First-principles data

r²SCAN run on TiCoSi (100) surface in Pnma, 6.1 Å film finished: work function φ = 4.71 eV
r²SCAN run on LuScNi2Sb2 in R3m, neutral antisite Sc on the Lu sublattice, 24-atom cell, from the pure elements finished: formation energy E_f = -0.08 eV
GGA-PBEsol run on ordered Al0.5Ga0.5As in P3m1 finished: volume per atom = 23.0 A^3/atom
PBE+D3(BJ) run on InSb3Te6 in Cm, sheet, 2 layers (remark: doubtful) finished: E_vac − E_CBM = 4.53 eV
GGA-PBEsol run on Pb3Zr2TiO9 in P3m1 finished: static relative permittivity = 109.3
PET-OMAD-S (machine-learned potential) run on ordered Sc0.8Al0.1In0.1N in P2/m finished: bulk elastic modulus = 196 GPa
GGA-PBEsol run on BiSbAsPO8 in Pm finished: volume per atom = 14.1 A^3/atom
PBE+D3(BJ) run on ordered In0.75Ga0.25Te0.25Se0.75 in P3m1, Br at the Se position (site 3 of 3), 1 in 12 finished: unit cell dimension a = 4.057 Å, lattice parameter c = 16.54 Å, ⟨d⟩ from the doped site to its 3 NNs = 2.885 Å, change in average atomic volume = 0.824 %
LDA run on NiSi2 (nickel disilicide) in Fm-3m, (111) surface plane, 15.5 Å film finished: mean nearest-neighbour distance = 2.304 Å, z_max − z_min of the slab's atomic positions = 13.73 Å, closest atom–atom distance = 2.280 Å
PET-OMat-S (machine-learned potential) run on ordered In0.5Ga0.5Sb in P3m1 finished: ΔEf = -0.10 eV atom⁻¹
PBE+D3(BJ) run on wurtzite cadmium telluride (11-20) surface in P63mc, 4.7 Å film finished: IP = 5.51 eV; vs measured: CdTe (F-43m): ionisation energy = 5.7 eV
GGA-PBE run on MnZn4Se5 in R3m, Br at the Se position (site 1 of 5), 6.67% Br finished: net μ_spin per cell = 14 μ_B, highest spin moment of any atom = 4.052 μ_B
r²SCAN run on W5Mo in Cmmm, (010) surface, 6.7 Å film finished: DOS near EF (about ±0.2 eV) = 0.830 states/eV per atom
GGA-PBE run on Nb2O5 in C2/m finished: volumetric mass density = 3.469 g/cc, b = 6.737 Å, average bond length from Nb to its 5 closest atoms = 1.942 Å; vs measured: Nb2O5 (phase not stated): density = 4.47 g/cm³
HSE06@PBE run on Ga3PAs2 (100) surface in Pmn21, 7.9 Å film finished: calculated band gap = 1.73 eV
GGA-PBE run on L10 AuCu (110) surface, 10.3 Å film finished: work function φ = 4.82 eV
MACE-MPA-0 (machine-learned potential) run on SnSi2O6 in C222 finished: volume per atom = 16.5 A^3/atom
LDA run on Na3OCl in Pm-3m, neutral Na monovacancy, 35-atom cell finished: average outward breathing displacement of the defect's nearest neighbours = 0.052 Å, displacement d_max of the most displaced host atom = 0.440 Å
GGA-PBEsol run on LaNi2Ge2 (100) surface in I4/mmm, 6.2 Å film finished: γ_surf = 1.50 J/m2
GGA-PBE run on ordered Ga0.5Al0.5As0.5Sb0.5 (11-20) surface in P3m1, 6.3 Å film finished: IP = 5.05 eV
PBE+D3(BJ) run on Li3Ga2AlO6 (010) surface in C2/m, 8.6 Å film (remark: doubtful: it includes the strain energy of another functional's geometry) finished: γ_surf = 2.26 J/m2
LDA run on ordered Mo0.5W0.5Si2 (010) surface in Cmmm, 11.7 Å film (remark: doubtful: it includes the strain energy of another functional's geometry) finished: γ_surf = 2.86 J/m2
r²SCAN run on SnMoO5 in Pmc21 (remark: doubtful) finished: electron band mass = 1.77 mₑ
AM05 run on In5GaSe6, sheet finished: ΔEf = -0.53 eV atom⁻¹